First-principles data

Q: What does DFT (PBEsol) give for a neutral Pd-site vacancy in PdCdLi$_2$ (Fm$\bar{3}$m, no. 225) (32-atom cell, from the pure elements)?
A: The formation energy is 1.2 eV.

Task: estimate the PET-OMAD-S (machine-learned potential) result for a neutral Ti vacancy (next to 3 N) in Ti4Al2CN (P-3m1) (32-atom cell, from the pure elements).
Answer: formation energy 3.6 eV

Q: What does DFT (PBE) give for a neutral In vacancy in InCu3O2 (R-3m) (24-atom cell, from the pure elements)?
A: The formation energy is 0.6 eV.

Q: What does MACE-MPA-0 (machine-learned potential) give for a neutral Y-on-Sc antisite in YSc (P-6m2) (under -2.4% of biaxial strain in the (0001) plane, 36-atom cell, Y-rich)?
A: The formation energy is 0.1 eV.